Computed values

Task: estimate the ωB97M-V//ωB97X-D3(BJ) result for the gas-phase dissociative electron attachment e⁻ + BH2(NH2) → BH2 + NH2⁻ (remark: not checked against measurements).
Answer: 0 K thermochemical limit for the reaction 5.44 eV

Task: estimate the B2GP-PLYP-D3(BJ)//ωB97X-D3(BJ) result for dissociative ionization of gaseous SiCl2BrI into SiCl2I + Br⁺ + 2 e⁻ by electron impact (remark: not checked against measurements).
Answer: 0 K thermochemical limit for the reaction 15.42 eV

Q: What does CCSD(T)//ωB97X-D3(BJ) give for the gas-phase dissociative electron attachment e⁻ + Sb(OMe) → Sb⁻ + OCH3 (remark: not checked against measurements)?
A: The 0 K thermochemical limit for the reaction is 1.47 eV.

Task: estimate the ωB97M-V//ωB97X-D3(BJ) result for the gas-phase dissociative ionization e⁻ + SnHEt3 → SnEt3 + H⁺ + 2 e⁻ (remark: not checked against measurements).
Answer: 0 K thermochemical limit for the reaction 16.67 eV

Q: What does B2GP-PLYP-D3(BJ)//ωB97X-D3(BJ) give for the gas-phase dissociative ionization e⁻ + P(tBu)Cl2 → P(tBu)Cl + Cl⁺ + 2 e⁻ (remark: not checked against measurements)?
A: The 0 K thermochemical limit for the reaction is 16.30 eV.

Task: estimate the B2GP-PLYP-D3(BJ)//ωB97X-D3(BJ) result for the gas-phase dissociative ionization e⁻ + GaMe2(dmp) → GaMe(dmp) + CH3⁺ + 2 e⁻ (dmp: 3-dimethylaminopropyl) (remark: not checked against measurements).
Answer: 0 K thermochemical limit for the reaction 13.06 eV

Q: What does ωB97M-V//ωB97X-D3(BJ) give for the gas-phase dissociative electron attachment e⁻ + ZnMe(OEt) → ZnMe + OEt⁻ (remark: not checked against measurements)?
A: The 0 K thermochemical limit for the reaction is 2.12 eV.

Q: What does ωB97M-V//ωB97X-D3(BJ) give for the gas-phase dissociative electron attachment e⁻ + Ru(acac)(CO) → Ru(CO) + acac⁻ (acac: acetylacetonato) (remark: not checked against measurements)?
A: The 0 K thermochemical limit for the reaction is 1.10 eV.